First-principles data

Mg2SiO4 (space group P-3m1, #164) by vdW-DF2 -> calculated E_gap 4.53 eV; vs lab value: Mg2SiO4 (forsterite, Pnma): band gap 8.4 eV (single crystal)
BaSrAl4S4Se4 (space group C222, #21), at p = 6 GPa by MVS -> calculated E_gap 4.01 eV
hafnium zirconium selenide Hf3ZrSe8 (space group P2/m, #10) by r²SCAN -> calculated E_gap 0.34 eV
beryllium mercury zinc sulfide BeHgZnS3 (space group Imm2, #44), +1.5% biaxial strain in (100), no Poisson relaxation by HSE06 -> calculated E_gap 2.22 eV
HgCd4SeTe4 (space group R3m, #160) by HSE06 -> calculated E_gap 0.77 eV
Al2BiSbTe4 (space group P2/m, #10), at p = 1 GPa by HSE06 -> calculated E_gap 0.00 eV
Hf-Nb compound HfNb4 (space group C2/m, #12) by HSEsol -> calculated E_gap 0.00 eV
Cs2KRbPt2C4 (space group Cm), -3% biaxial strain in the (010) plane by optB88-vdW -> calculated E_gap 0.96 eV
NaLiBe2As2 (space group P-3m1) by HSE06 -> calculated E_gap 2.06 eV
CsCl-type PdIn by r²SCAN -> calculated E_gap 0.00 eV; vs lab value: band gap 0 eV (B2, a metal, no gap)
Na3AgI3Br (space group Pm-3m, #221) by r²SCAN -> calculated E_gap 1.45 eV
vanadium iron fluoride VFeF6 (space group R-3, #148), +1% biaxial strain parallel to (0001) by PBEsol -> calculated E_gap 0.00 eV
magnesium gallium bismuth oxide Mg2GaBiO6 (space group R3, #146) by GW (G₀W₀@HSE06) -> calculated E_gap 3.45 eV
YCuMg5 (space group P4/mmm) by HSE06 -> calculated E_gap 0.00 eV
Cu-In compound Cu3In4 (space group Cmmm, #65) by LDA (VWN) -> calculated E_gap 0.00 eV
lanthanum nickel platinum silicide La4Ni3PtSi4 (space group C2, #5) by PBEsol -> calculated E_gap 0.00 eV
CaC2N2Se2 (space group C2/c, #15), +1.2% strain applied along the [010] axis by r²SCAN -> calculated E_gap 3.32 eV
AlGeO3 (space group P-31m) by PBEsol -> calculated E_gap 3.28 eV
Ti-Au compound TiAu5 (space group P-62m, #189), fixed ScAu5 cell by r²SCAN -> calculated E_gap 0.00 eV
In5Sb3As2 (space group C2, #5) by HSE06 -> calculated E_gap 0.27 eV; vs lab value: InAs0.4Sb0.6 (alloy, F-43m): optical gap 0.1 eV (298 K, approximate composition of gap minimum; may be raised by Moss-Burstein shift, optical absorption)
Li6AsP (space group P-3m1, #164), 2/2 superlattice by r²SCAN -> calculated E_gap 0.97 eV
Ti-W compound TiW5 (space group P-3m1, #164) by HSE06 -> calculated E_gap 0.00 eV
chalcopyrite ZnSiP2 (space group I-42d) by DD-RSH-CAM -> calculated E_gap 1.96 eV; vs lab value: band gap 2.1 eV (chalcopyrite)
In4GaAsP4 (space group Imm2, #44) by LDA -> calculated E_gap 0.37 eV
La-Pt-Cd compound LaPt2Cd2 (space group I4/mmm, #139), fixed LaPt2Sn2 cell by HSE06 -> calculated E_gap 0.00 eV
HgSb2F8 (space group C2/m, #12) by DSH -> calculated E_gap 5.99 eV
Rb4Br3I (space group Cmmm, #65) by HSE06 -> calculated E_gap 4.94 eV
ZrV2S4Se2 (space group P-3m1, #164) by PBEsol+DMFT -> calculated E_gap 0.00 eV
Ag-Al compound AgAl7 (space group Pmmm, #47) by r2SCAN+SOC -> calculated E_gap 0.00 eV
Al-Cd compound AlCd (space group P-3m1, #164), 2/2 superlattice by HSE06 -> calculated E_gap 0.00 eV
Mg-Ti-Ga compound MgTiGa2 (space group P4/mmm, #123), fixed MgZrGa2 cell by r²SCAN -> calculated E_gap 0.00 eV
HfCoNiSi3 (space group R3m), at 8 GPa by r2SCAN-L -> calculated E_gap 0.00 eV